DFT results

r2SCAN+rVV10 predicts that Cs2F6GaTl (space group No. 225) has a ρ of 5.77 g/cm³ and an energy relative to the most stable decomposition products of -32 meV/atom. r2SCAN+rVV10 gives F6Li2Pd (space group No. 162) a ρ of 3.86 g/cm³, an energy relative to the most stable decomposition products of 59 meV/atom and a cohesive energy of the solid of 3.71 eV atom⁻¹. Measurements on F6Li2Pd (Na2SnF6 type, P42/mnm) find a density of 4 g/cm³ (pycnometry).